Calculated properties

unsupported 8-cation-layer (111) slab cleaved from ferroelectric o-HfO2 (Pca21), polar axis c, with 4 H2O taken up on each face and 1 × (H⁺ taken off on the positive face and H⁺ added on the negative face) per 45 Å² cell | one-shot HSE06 on r2SCAN+rVV10 orbitals and geometries (remark: not checked against measurements) | surface energy per unit area (mean of both faces, relative to the crystal and free H2O at 0 K) -0.2 J/m² | energy with respect to the bulk monoclinic (P21/c) phase and isolated H2O at 0 K 37.1 meV per cation | ΔE_bulk of the parent phase relative to the m-phase (P21/c) 71.9 meV per cation | E_ads(H2O) per cell vs. the bare slab (negative = favourable) -9.264 eV
unsupported 4-cation-layer (001) slab cleaved from ferroelectric o-Hf0.5Zr0.5O2 (Pca21), polar axis c, Hf and Zr in alternate planes, with 1 × (F⁻ added on the positive face and O replaced by F on the negative face) per 26 Å² cell | one-shot HSE06 on r2SCAN+rVV10 orbitals and geometries (remark: not checked against measurements) | surface energy per unit area (mean of both faces, relative to the crystal and free HF and H2O at 0 K) 1.0 J/m² | energy with respect to the bulk monoclinic (P21/c) phase and isolated HF and H2O molecules at 0 K 472.7 meV per cation | ΔE_bulk of the parent phase relative to the m-phase (P21/c) 66.7 meV per cation
slab model of the orthorhombic Pbcn ZrO2 (110) surface (free-standing, 4 cation layers), indexed on a 5.0 × 5.6 × 5.2 Å cell, bare | one-shot HSE06 on r2SCAN+rVV10 orbitals and geometries (remark: not checked against measurements; the Pbcn crystal isn't quite a minimum; it may have no barrier to the lower form; only metastable) | surface energy per unit area (mean of both faces) 1.4 J/m² | energy difference E − Em (m: bulk monoclinic P21/c phase) 547.1 meV per cation